First-principles data

Calculations on Br4 Pt1 Sr1 (I4̄m2, #119) with r²SCAN+rVV10 yield a zz component of the Sr electric-field-gradient tensor in its principal axis system of -1.15 ×10²¹ V/m², a Sr quadrupolar asymmetry parameter η_Q of 0.00, a magnitude of C_Q(Sr) of 8.46 MHz, a max. NQR freq. (Sr) of 1.41 MHz, a zz component of the Br electric-field-gradient tensor in its principal axis system of 39.7 ×10²¹ V/m² and a Br quadrupolar asymmetry parameter η_Q of 0.58.
Calculations on Ag1 Au1 Na2 Te2 (P6̄m2, #187) with r²SCAN+rVV10 yield a DOS(E_F) (with SOC) of 0.011 per eV per atom.
With DFT (r2SCAN), we obtain for Y2Ga2Sn (Cmmm) a nearest-neighbour spacing d(Ga–Ga) of 2.44 angstrom, a distance between the nearest gallium and tin atoms of 2.75 angstrom and a distance between the nearest yttrium and gallium atoms of 3.07 angstrom.
Calculations on HfRuSb (F-43m) with DFT (r2SCAN) yield an enthalpy of formation of -0.60 eV atom⁻¹.
Calculations on CuP3O9 (P212121) with DFT (r2SCAN) yield a zz component of the Cu electric-field-gradient tensor in its principal axis system of 2.58 ×10²¹ V/m², a Cu quadrupolar asymmetry parameter η_Q of 0.53, a magnitude of C_Q(Cu) of 13.7 MHz and a max. NQR freq. (Cu) of 7.19 MHz.
With DFT (r2SCAN), we obtain for Nb6FeRu5 (C2/m) a volume per atom of 15.6 Å^3/atom.
Calculations on La4SnSiTe2 (P2/m) with r²SCAN+rVV10 yield a PDOS(E_F) of tellurium 5p orbitals per eV per atom of Te of 0.041.
With DFT (r2SCAN), we obtain for In1 Pt1 Ru1 Sc1 (F4̄3m, #216) a per-atom electron population of the occupied In(5s) states of 1.1, an occupied In 5s band centre relative to E_F of -6.90 eV, a per-atom electron population of the occupied In(5p) states of 2.3 and an occupied In 5p band centre relative to E_F of -3.79 eV.
Calculations on Cd1 Cu2 S2 Se2 Si1 (Fmm2, #42) with DFT (r2SCAN) yield a pressure derivative of the band gap of 58.5 meV/GPa, a computed ∂E_g/∂(ln V) of -4.29 eV, a computed slope of the minimum direct gap vs. ln(V/V_0) of -4.29 eV and a bulk modulus B of 73.4 GPa.
Calculations on hafnium phosphide (R3m, #160) with DFT (r2SCAN) yield an enthalpy of formation of -1.38 eV atom⁻¹.
With r²SCAN+U, we obtain for F4 Li1 V1 (P2₁/c, #14) an energy above the convex hull of 0.0 meV per atom and a density ρ of 3.41 g/cm3.
Calculations on Fe15 Rh1 (Pm3̄m, #221) with DFT (r2SCAN) yield a Fermi-level density of states of 0.75 per eV per atom.
Calculations on Gd2ReO5 (P4/n) with r²SCAN shifted to the HSE06 gap yield an ordinary refractive index at 589 nm of 2.41 and a n_c(589 nm) of 2.68.
Calculations on Au1 Ga4 Ir3 La2 (P4̄m2, #115) with DFT (r2SCAN) yield a G of 22.8 GPa, a Young's modulus E of 64.8 GPa, a Poisson's ratio of 0.42, a density ρ of 11.5 g/cm3, a bulk modulus B of 131 GPa and an A^U of 2.1.
With r²SCAN+rVV10 shifted to the HSE06 gap, we obtain for As2 K2 S1 Se3 (P1, #1) a 589 nm refractive index along an indicatrix axis inclined at 31° to b of 2.23, an index of refraction at 34° to the a-axis for a wavelength of 589 nm of 2.70 and a n (λ = 589 nm, E at 13° to c) of 3.67.
With DFT (r2SCAN), we obtain for Hf2PdZnGe2 (Pmc21) a bare Drude plasma energy of 2.65 eV, a minimum unscreened plasma energy over polarizations of 2.54 eV, a lowest plasmon energy of 17.73 eV, a solar-weighted absorptance of an optically thick sample of 48 %, a fraction of daylight transmitted by a 10-nm-thick film of 24 % and a hyperbolic window width of 0.00 eV.
With r²SCAN+rVV10, we obtain for Au3 Br4 Cl1 Cs8 (R3̄m, #166) a per-atom electron population of the occupied Cs(5p) states of 6.0, a band center ε_5p − E_VBM of occupied Cs states of -7.29 eV, a per-atom electron population of the occupied Au(5d) states of 10, a band center ε_5d − E_VBM of occupied Au states of -1.10 eV, a per-atom electron population of the occupied Br(4p) states of 5.8 and a band center ε_4p − E_VBM of occupied Br states of -1.33 eV.
Calculations on Ge1 In4 Mg1 Se8 (R3m, #160) with r²SCAN+rVV10 yield a B_0 of 59 GPa.
With DFT (r2SCAN), we obtain for Sc3Rh2Ge4 (C2/m) a L* of 76, an a* of 0.00, a yellowness (b*) of 1 and a chroma in the CIE L*a*b* colour space of 1.
With r²SCAN with spin–orbit coupling, we obtain for Br2 F1 In1 (C2/m, #12) a spin-orbit-induced spin splitting in the valence band of 0.00 meV, an α (VB spin splitting) of 0.00 eV Å, a spin splitting Δ_CB of 0.00 meV and a spin-splitting coefficient α for conduction electrons of 0.00 eV Å.
Calculations on Ge1 Mn2 V1 (Fm3̄m, #225) with DFT (r2SCAN) (remark: metallic, and in good metals electrons carry most of the heat) yield a B/G of 2.36, a longitudinal sound velocity v_L of 4.95 km s⁻¹, a v_t of 2.58 km s⁻¹, a mean sound speed of 2.88 km s⁻¹, a Debye temperature (Θ_D) of 357 K and a minimum lattice thermal conductivity of 0.97 W/(m·K).
With DFT (r2SCAN), we obtain for Cr1 In1 Se4 Zn1 (Imma, #74) a total magnetic moment per atom of 0.00 μB/atom.
Calculations on Au1 Nb1 V1 (P1̄, #2) with DFT (r2SCAN) yield a PDOS(E_F) of niobium 4d orbitals per eV per atom of Nb of 0.73, a PDOS(E_F) of vanadium 3d orbitals per eV per atom of V of 1.05 and a PDOS(E_F) of gold 5d orbitals per eV per atom of Au of 0.12.
Calculations on Ag1 In2 La1 (Cmcm, #63) with DFT (r2SCAN) yield a ρλ along the worst axis of 29.7 ×10⁻¹⁶ Ω m².